VZrCN (space group I4_1md); SevenNet-l3i5 (machine-learned potential); enthalpy of formation: -0.88 eV/atom